Computed values

TASK on r²SCAN geometries predicts that Ge (Fd-3m) with As on 3.12% of the Ge sites (1.4×10²¹ cm⁻³) (periodic array of neutral dopants, at the undoped r2SCAN lattice, no spin-orbit coupling, conduction band edge taken at L) (remark: not checked against measurements; the Fermi level is uncertain; the sampled k-points may miss some valleys) has an E_F − E_CBM of 0.533 eV.